Simulation summary

1. β-Ga1.75In0.25O3/β-Al0.25In0.5Ga1.25O3 heterojunction (substrate: β-Ga1.75In0.25O3(2̄01)): a dielectric-dependent hybrid with spin–orbit coupling conduction band discontinuity ΔEc (positive if higher in β-Al₀.₂₅In₀.₅Ga₁.₂₅O₃) 0.0874 eV, computed bandgap of β-Ga1.75In0.25O3 4.76 eV, computed bandgap of β-Al₀.₂₅In₀.₅Ga₁.₂₅O₃ 4.63 eV
2. In₀.₄₃₇₅Ga₀.₅₆₂₅As₀.₅₆₂₅P₀.₄₃₇₅/Ga₀.₆₂₅In₀.₃₇₅As heterojunction (substrate: InP(001)): HSE06 with spin–orbit coupling conduction band discontinuity ΔEc (positive if higher in Ga0.625In0.375As) -0.219 eV, valence band discontinuity ΔEv (positive if higher in In₀.₄₃₇₅Ga₀.₅₆₂₅As₀.₅₆₂₅P₀.₄₃₇₅) -0.123 eV, computed bandgap of In₀.₄₃₇₅Ga₀.₅₆₂₅As₀.₅₆₂₅P₀.₄₃₇₅ 0.944 eV, computed bandgap of Ga0.625In0.375As 0.602 eV
3. In0.1875Al0.0625Ga0.75As/Al0.375Ga0.625As on GaAs(001): HSE06 with spin–orbit coupling conduction band discontinuity ΔEc (positive if higher in Al₀.₃₇₅Ga₀.₆₂₅As) 0.434 eV, valence band discontinuity ΔEv (positive if higher in In₀.₁₈₇₅Al₀.₀₆₂₅Ga₀.₇₅As) 0.257 eV, computed bandgap of In₀.₁₈₇₅Al₀.₀₆₂₅Ga₀.₇₅As 1.12 eV, computed bandgap of Al₀.₃₇₅Ga₀.₆₂₅As 1.81 eV
4. Ga₀.₇₅In₀.₂₅As/Ga₀.₉₃₇₅Al₀.₀₆₂₅As heterojunction (substrate: AlAs₀.₉₃₇₅P₀.₀₆₂₅(001)): HSE06 with spin–orbit coupling conduction band discontinuity ΔEc (positive if higher in Ga0.9375Al0.0625As) 0.283 eV, valence band discontinuity ΔEv (positive if higher in Ga0.75In0.25As) 0.144 eV, computed bandgap of Ga0.75In0.25As 0.948 eV, computed bandgap of Ga0.9375Al0.0625As 1.38 eV
5. Al₀.₀₆₂₅In₀.₉₃₇₅Sb/InSb heterojunction (substrate: InSb(001)): HSE06 with spin–orbit coupling conduction band discontinuity ΔEc (positive if higher in InSb) -0.0664 eV, valence band discontinuity ΔEv (positive if higher in Al0.0625In0.9375Sb) -0.0163 eV, computed bandgap of Al0.0625In0.9375Sb 0.160 eV, computed bandgap of InSb 0.0771 eV
6. In0.375Al0.375Ga0.25As0.1875P0.6875Sb0.125/InP on InP(001): HSE06 with spin–orbit coupling conduction band discontinuity ΔEc (positive if higher in InP) -0.435 eV, valence band discontinuity ΔEv (positive if higher in In₀.₃₇₅Al₀.₃₇₅Ga₀.₂₅As₀.₁₈₇₅P₀.₆₈₇₅Sb₀.₁₂₅) 0.302 eV, computed bandgap of In₀.₃₇₅Al₀.₃₇₅Ga₀.₂₅As₀.₁₈₇₅P₀.₆₈₇₅Sb₀.₁₂₅ 1.52 eV, computed bandgap of InP 1.38 eV
7. GaSb₀.₄₃₇₅As₀.₅₆₂₅/AlAs₀.₁₂₅P₀.₄₃₇₅Sb₀.₄₃₇₅ heterojunction (substrate: GaAs(001)): HSE06 with spin–orbit coupling conduction band discontinuity ΔEc (positive if higher in AlAs₀.₁₂₅P₀.₄₃₇₅Sb₀.₄₃₇₅) -0.204 eV, valence band discontinuity ΔEv (positive if higher in GaSb0.4375As0.5625) 0.552 eV, computed bandgap of GaSb0.4375As0.5625 0.866 eV, computed bandgap of AlAs₀.₁₂₅P₀.₄₃₇₅Sb₀.₄₃₇₅ 1.21 eV
8. Ca0.5Pb0.5HfO3/La0.5Bi0.5Lu0.5Y0.5O3 on BaSnO3(001): a dielectric-dependent hybrid with spin–orbit coupling (remark: this method failed a lab check: barrier for electrons) conduction band discontinuity ΔEc (positive if higher in La₀.₅Bi₀.₅Lu₀.₅Y₀.₅O₃) -0.452 eV
9. PbTiO3/Na0.5K0.5TaO3 heterojunction (substrate: Na0.5K0.5TaO3(001)): a dielectric-dependent hybrid with spin–orbit coupling (remark: this method failed a lab check: barrier for electrons) conduction band discontinuity ΔEc (positive if higher in Na0.5K0.5TaO3) 0.249 eV
10. Ga₀.₀₆₂₅In₀.₉₃₇₅As/In₀.₃₁₂₅Al₀.₅Ga₀.₁₈₇₅As heterojunction (substrate: InP(001)): HSE06 with spin–orbit coupling conduction band discontinuity ΔEc (positive if higher in In₀.₃₁₂₅Al₀.₅Ga₀.₁₈₇₅As) 0.726 eV, valence band discontinuity ΔEv (positive if higher in Ga0.0625In0.9375As) 0.326 eV, computed bandgap of Ga0.0625In0.9375As 0.346 eV, computed bandgap of In₀.₃₁₂₅Al₀.₅Ga₀.₁₈₇₅As 1.40 eV
11. In₀.₁₈₇₅Al₀.₁₂₅Ga₀.₆₈₇₅As₀.₆₂₅P₀.₃₇₅/GaP₀.₅₆₂₅As₀.₄₃₇₅ heterojunction (substrate: GaAs(001)): HSE06 with spin–orbit coupling conduction band discontinuity ΔEc (positive if higher in GaP0.5625As0.4375) 0.120 eV, valence band discontinuity ΔEv (positive if higher in In₀.₁₈₇₅Al₀.₁₂₅Ga₀.₆₈₇₅As₀.₆₂₅P₀.₃₇₅) -0.0534 eV, computed bandgap of In₀.₁₈₇₅Al₀.₁₂₅Ga₀.₆₈₇₅As₀.₆₂₅P₀.₃₇₅ 1.64 eV, computed bandgap of GaP0.5625As0.4375 1.71 eV
12. CdS0.1875Se0.8125/In0.8125Al0.1875P0.75Sb0.25 on GaSb(110): HSE06 with spin–orbit coupling (remark: this method failed a lab check: barrier for electrons) conduction band discontinuity ΔEc (positive if higher in In₀.₈₁₂₅Al₀.₁₈₇₅P₀.₇₅Sb₀.₂₅) 0.185 eV